formula & system & functional & remark & tensile (+) or compressive (−) surface stress along the cell's 5.11 Å axis [N/m] & tension-positive surface stress at right angles to the cell's 5.11 Å side [N/m] & unsigned shear surface stress along the cell's 5.11 Å side [N/m] \\
\hline
a free-standing (001) film of 6 cation layers cut from monoclinic (P21/c) Hf0.5Zr0.5O2 & Hf and Zr in alternate planes, with 1 NH3 taken up on each face per 27 Å² cell & r2SCAN+rVV10 & not checked against measurements & -0.02 & 0.50 & 0.58 \\